- W solute at the fcc Rh Σ7 (321)[-111] STGB, on Rh sites, solute coverage 1.23 atoms/nm²: LAK + Landauer transport (remark: the same calculation in r2SCAN missed its lab check on pure metals' clean boundaries; the solute hardly binds there; the solute's site lies off the boundary plane; may not be converged) solute contribution to the specific grain boundary resistance 0.047 fΩ m², area-normalized resistance 0.541 fΩ m², average probability of electron reflection 55.8 %, Landauer conductance divided by cross-sectional area 1.030 ×10¹⁵ S/m²
- Sn at the Σ11 (332)[1-10] symmetric tilt grain boundary in bcc Mo, substituting for Mo, 4.3 solute atoms per nm²: r2SCAN + Landauer transport (remark: this method missed its lab check on pure metals' clean boundaries; may not be converged) solute contribution to the specific grain boundary resistance 0.064 fΩ m², area-normalized resistance 0.978 fΩ m², average probability of electron reflection 54.1 %, Landauer conductance divided by cross-sectional area 0.5528 ×10¹⁵ S/m²
- Ni solute at the (11-21)[1-100] STGB in hcp Ru, on Ru sites, solute coverage 2.39 atoms/nm²: LAK + Landauer transport (remark: the same calculation in r2SCAN missed its lab check on pure metals' clean boundaries; may not be converged) solute contribution to the specific grain boundary resistance 0.059 fΩ m², area-normalized resistance 0.457 fΩ m², average probability of electron reflection 41.8 %, Landauer conductance divided by cross-sectional area 0.9149 ×10¹⁵ S/m²
- W substituting for Sc at the Σ5 (310)[001] symmetric tilt grain boundary in L12 Al3Sc, 0.95 solute atoms per nm²: PBEsol + Landauer transport (remark: the same calculation in r2SCAN missed its lab check on pure metals' clean boundaries; may not be converged) solute contribution to the specific grain boundary resistance 0.080 fΩ m², area-normalized resistance 1.84 fΩ m², average probability of electron reflection 51.6 %, Landauer conductance divided by cross-sectional area 0.2812 ×10¹⁵ S/m²
- substitutional Al (on Si) at the (101) twin interface in Strukturbericht C54 TiSi2, 1.24 solute atoms nm⁻², cell setting with a shortest and c longest: PBEsol + Landauer transport (remark: the same calculation in r2SCAN missed its lab check on pure metals' clean boundaries; may not be converged) solute contribution to the specific grain boundary resistance -0.004 fΩ m², area-normalized resistance 0.966 fΩ m², average probability of electron reflection 38.3 %, Landauer conductance divided by cross-sectional area 0.3965 ×10¹⁵ S/m²
- NiAl bicrystal (CsCl structure type) with Al atoms replaced by W at its Σ9 (221)[1-10] symmetric tilt boundary, with 4.06 solute atoms per square nanometre: PBEsol + Landauer transport (remark: the same calculation in r2SCAN missed its lab check on pure metals' clean boundaries; a lower structure may exist; may not be converged) solute contribution to the specific grain boundary resistance 0.46 fΩ m², area-normalized resistance 1.52 fΩ m², average probability of electron reflection 61.8 %, Landauer conductance divided by cross-sectional area 0.4068 ×10¹⁵ S/m²
- Mn substituting for Si at the (101) twin boundary in MnP-type NiSi, 1.98 solute atoms per nm²: LDA + Landauer transport (remark: the same calculation in r2SCAN missed its lab check on pure metals' clean boundaries; a lower structure may exist; what a magnetic solute adds depends strongly on the functional; may not be converged) solute contribution to the specific grain boundary resistance 0.72 fΩ m², area-normalized resistance 2.30 fΩ m², average probability of electron reflection 59.4 %, Landauer conductance divided by cross-sectional area 0.2582 ×10¹⁵ S/m²
- H at the Σ = 9 (114)[1-10] symmetric tilt grain boundary in fcc Ir, solute in interstitial positions, 3.19 per nm² of boundary area: LAK + Landauer transport (remark: the same calculation in r2SCAN missed its lab check on pure metals' clean boundaries; a lower structure may exist; may not be converged) solute contribution to the specific grain boundary resistance -0.043 fΩ m², area-normalized resistance 0.526 fΩ m², average probability of electron reflection 51.5 %, Landauer conductance divided by cross-sectional area 0.9784 ×10¹⁵ S/m²
- Sn substituting for Cu at the Σ5 (310)[001] symmetric tilt grain boundary in θ-CuAl2, with 1.1 solute atoms per square nanometre: r2SCAN + Landauer transport (remark: this method missed its lab check on pure metals' clean boundaries; may include another fault beside the boundary; may not be converged) solute contribution to the specific grain boundary resistance 0.081 fΩ m², area-normalized resistance 0.583 fΩ m², average probability of electron reflection 35.1 %, Landauer conductance divided by cross-sectional area 0.6015 ×10¹⁵ S/m²
- O at the Σ5 (310)[001] symmetric tilt grain boundary in bcc W, interstitial, 6.3 solute atoms per nm²: LAK + Landauer transport (remark: the same calculation in r2SCAN missed its lab check on pure metals' clean boundaries; the solute changed the boundary's structure; may not be converged) solute contribution to the specific grain boundary resistance 1.16 fΩ m², area-normalized resistance 2.45 fΩ m², average probability of electron reflection 65.2 %, Landauer conductance divided by cross-sectional area 0.2665 ×10¹⁵ S/m²
- Ta at the Σ = 9 (114)[1-10] symmetric tilt grain boundary in fcc Cu, on Cu sites, solute coverage 3.69 atoms/nm²: r2SCAN + Landauer transport (remark: this method missed its lab check on pure metals' clean boundaries; a lower structure may exist; may not be converged) solute contribution to the specific grain boundary resistance 0.392 fΩ m², area-normalized resistance 0.509 fΩ m², average probability of electron reflection 36.6 %, Landauer conductance divided by cross-sectional area 0.7180 ×10¹⁵ S/m²
- Zn substituting for Al at the Σ3 (111)[1-10] symmetric tilt grain boundary in CsCl-type RuAl, with 1.62 solute atoms per square nanometre: r2SCAN + Landauer transport (remark: this method missed its lab check on pure metals' clean boundaries; may not be converged) solute contribution to the specific grain boundary resistance -0.040 fΩ m², area-normalized resistance 1.46 fΩ m², average probability of electron reflection 67.0 %, Landauer conductance divided by cross-sectional area 0.4578 ×10¹⁵ S/m²